DFT results

Crystal; Symmetry; Functional; Result
tetragonal SrIrGa6; P4/mmm; DFT (r2SCAN); "5d orbital population per Ir atom (occupied states) 8.1; barycentre of the filled part of the Ir 5d band referenced to the Fermi energy -2.77 eV; 4s orbital population per Ga atom (occupied states) 1.1; barycentre of the filled part of the Ga 4s band referenced to the Fermi energy -6.63 eV; 4p orbital population per Ga atom (occupied states) 2.2; barycentre of the filled part of the Ga 4p band referenced to the Fermi energy -3.48 eV"
BeIn2I4; P21; r²SCAN+rVV10; "5s orbital population per In atom (occupied states) 1.9; In 5s-band center vs. VBM (occupied states) -2.79 eV; 5p orbital population per In atom (occupied states) 0.9; 5p orbital population per I atom (occupied states) 5.1; I 5p-band center vs. VBM (occupied states) -2.22 eV"
orthorhombic TiNbNi; Ima2; DFT (r2SCAN); "3d orbital population per Ti atom (occupied states) 2.8; barycentre of the filled part of the Ti 3d band referenced to the Fermi energy -1.55 eV; 4d orbital population per Nb atom (occupied states) 4.4; barycentre of the filled part of the Nb 4d band referenced to the Fermi energy -1.95 eV; 3d orbital population per Ni atom (occupied states) 8.7; barycentre of the filled part of the Ni 3d band referenced to the Fermi energy -2.73 eV"
monoclinic Zn2PaBr8; C2/m; r²SCAN+rVV10; "3d orbital population per Zn atom (occupied states) 10; Zn 3d-band center vs. VBM (occupied states) -7.71 eV; 6d orbital population per Pa atom (occupied states) 2.3; 5f orbital population per Pa atom (occupied states) 1.9; Pa 5f-band center vs. VBM (occupied states) -1.26 eV; 4p orbital population per Br atom (occupied states) 5.4"
monoclinic C12H8Br2O2S; C2/c; r²SCAN+rVV10; "3p orbital population per S atom (occupied states) 1.7; S 3p-band center vs. VBM (occupied states) -6.93 eV; 4p orbital population per Br atom (occupied states) 5.0; Br 4p-band center vs. VBM (occupied states) -2.07 eV"
tetragonal BaSr2Ag2; P4/mbm; DFT (r2SCAN); "5p orbital population per Ba atom (occupied states) 6.0; barycentre of the filled part of the Ba 5p band referenced to the Fermi energy -14.39 eV; 4d orbital population per Ag atom (occupied states) 9.9; barycentre of the filled part of the Ag 4d band referenced to the Fermi energy -4.94 eV"
orthorhombic K2Mo2O5(SeO3)2; Pnma; DFT (r2SCAN); "2p orbital population per O atom (occupied states) 4.8; O 2p-band center vs. VBM (occupied states) -2.36 eV"
monoclinic Ge3AsTe6; P21/m; r²SCAN+rVV10; "4p orbital population per As atom (occupied states) 3.2; barycentre of the filled part of the As 4p band referenced to the Fermi energy -3.75 eV; 5s orbital population per Te atom (occupied states) 1.8; barycentre of the filled part of the Te 5s band referenced to the Fermi energy -11.29 eV; 5p orbital population per Te atom (occupied states) 4.0; barycentre of the filled part of the Te 5p band referenced to the Fermi energy -2.93 eV"